{"compound": "monoclinic HfO2", "system": "La_Hf-C_O complex, on the O site with 4 Hf neighbours at a mean 2.20 Å, net spin 0 μB at charge -1 and 1 μB at charge -2, in a metastable form at charge -1", "method": "r²SCAN", "remark": "a lower electronic state was found; the host also self-traps holes; such barriers missed their lab check, and real ones can be far lower", "classical barrier to hole trapping by the defect in charge state -2, from configuration-coordinate curves [eV]": 0.48, "Marcus hole-capture barrier, q = -2 [eV]": 0.40}
{"compound": "Pd_3/SiO2(101) (α-cristobalite, 2.4 OSiMe3 nm⁻², 2.4 OH nm⁻²)", "system": "lowest form found, unreacted with the surface", "method": "rev-vdW-DF2", "remark": "the same calculation in r2SCAN+rVV10 missed its lab check; may include a change of the surface itself; an atom lies within the surface; rests on an intact structure that is metastable against reacting with the surface; the flat form isn't level", "energy gain per atom on clustering of isolated adatoms (positive if clustering is favorable) [eV]": 0.32, "single-atom removal energy, referenced to an isolated adatom on the surface [eV]": 0.66, "energy per atom above the bulk-metal reference [eV]": 2.15, "Eb = (E_slab + n E_atom − E_cluster/slab)/n [eV]": 1.87}